* bare Pt(111), surface Pt atom (bonded to 9 Pt, and to O of the adsorbate; 0.1 Å above the adsorbate-free surface's top heavy atom; one of 3 alike) beside the adsorbed product of the step MoO2Cl2 → MoOCl2* + O*, coverage 0.94 per nm²: r2SCAN+rVV10 (remark: the program warned about the relaxation's electronic state; the product may have lower forms) shortest bond length Pt-Pt 2.70 Å, longest bond length Pt-Pt 2.99 Å, bond length Pt-O (to the adsorbate) 2.03 Å